{"formula": "orthorhombic Sr2Ge", "sg": "Pnma", "case": "(110) surface, 4.4 Å film", "xc": "GGA-PBE", "workfunction [eV]": 2.37}
{"formula": "rhombohedral Ga₂TeSe(11-20) surface", "sg": "R-3m", "case": "7.9 Å film", "xc": "GGA-PBEsol", "workfunction [eV]": 4.61}